Calculated properties

hexagonal Ti3IrPdIn3 (P-6), Mn substitutional on Ti, substitution level 1/9 / LDA / DOS near E_F (about ±0.4 eV) 0.758 states/eV per atom / spin polarisation in the vicinity of the Fermi level 0.71 % / net spin magnetic moment per cell 3.967 μB / maximum local spin moment 3.751 μB
rhombohedral Ti4Co7Ge3Si3 (R3m), Ni substitutional on Co (12-fold site), substitution level 1/14 / PBEsol / DOS near E_F (about ±0.4 eV) 0.755 states/eV per atom
MgRh6SiAs3 (P-6m2) / AM05 / DOS near E_F (about ±0.4 eV) 0.465 states/eV per atom
CaCuO2 (P4/mmm), Pt substituting for Ca, 1 in 8 / r2SCAN / DOS near E_F (about ±0.4 eV) 0.276 states/eV per atom
rocksalt ScSe, Rh substitutional on Sc, substitution level 1/16 / PBEsol / DOS near E_F (about ±0.4 eV) 0.555 states/eV per atom
Li3CuAgO4 (Cm) / AM05 / DOS near E_F (about ±0.4 eV) 0.429 states/eV per atom / maximum local spin moment 0.001 μB
Y4CuZn2Ga (R-3m), Mg substituting for Zn, 1 in 8 / HSE06 / DOS near E_F (about ±0.4 eV) 0.630 states/eV per atom
WC-type WN, As substitutional on N, substitution level 1/18 / r2SCAN+rVV10 / DOS near E_F (about ±0.4 eV) 0.465 states/eV per atom
tetragonal Ca2Cu4ZnGe3 (P-4m2) / PBEsol / DOS near E_F (about ±0.4 eV) 0.405 states/eV per atom
Sc5TiAs6 (C2/m) / HSE06 / DOS near E_F (about ±0.4 eV) 0.219 states/eV per atom
cubic Mg4As3 (I-43d), neutral As vacancy defect, supercell of 56 atoms / r2SCAN / DOS near E_F (about ±0.4 eV) 0.381 states/eV per atom
tetragonal PdAu6Cu (P4/mmm), neutral native Cu interstitial, supercell of 32 atoms / PBEsol / DOS near E_F (about ±0.4 eV) 0.307 states/eV per atom
A15 V3Ir (Pm-3n), Pt substitutional on Ir, 25% Pt doping / M06-SX / DOS near E_F (about ±0.4 eV) 0.468 states/eV per atom
tetragonal LaRu2In2B (P4/mmm), C substitutional on B, substitution level 1/4 / r2SCAN / DOS near E_F (about ±0.4 eV) 0.376 states/eV per atom
rhombohedral WTi2Si2C5 (R3m), neutral antisite Si on the W sublattice, supercell of 40 atoms / BEEF-vdW (remark: doubtful: the average over energy may be far from the value at the Fermi level itself, and can even change the other way) / DOS near E_F (about ±0.4 eV) 0.260 states/eV per atom
trigonal Ti3Ta4NbC4 (P3m1) / HSE06 / DOS near E_F (about ±0.4 eV) 0.445 states/eV per atom
Au3GaAl2 (P21/m), neutral Au-on-Ga antisite, 24-atom cell / r2SCAN / DOS near E_F (about ±0.4 eV) 0.270 states/eV per atom
orthorhombic NiZn2O4 (Imma), neutral Zn vacancy defect (6-fold site), supercell of 28 atoms / PBEsol / DOS near E_F (about ±0.4 eV) 0.470 states/eV per atom
tetragonal Rh5In7 (I4mm), neutral In vacancy defect (site 2 of 3), supercell of 36 atoms / r2SCAN / DOS near E_F (about ±0.4 eV) 0.564 states/eV per atom
Sc5AuAl4 (P4/mmm), neutral Sc vacancy (site 2 of 3), 40-atom cell / PBEsol / DOS near E_F (about ±0.4 eV) 0.653 states/eV per atom
HfZrSbAs (P-3m1), neutral As vacancy (next to 6 Hf), 32-atom cell / PBEsol / DOS near E_F (about ±0.4 eV) 0.467 states/eV per atom
monoclinic Ni6Sn7Bi (Pm), Ga substitutional on Sn (site 5 of 7), substitution level 1/14 / r2SCAN / DOS near E_F (about ±0.4 eV) 0.429 states/eV per atom
trigonal ScPdGe (P31m) / r2SCAN / DOS near E_F (about ±0.4 eV) 0.508 states/eV per atom
La2Au4Ga3Sb (P-4m2), neutral Ga-on-Au antisite (site 2 of 3), 30-atom cell / PBEsol / DOS near E_F (about ±0.4 eV) 0.442 states/eV per atom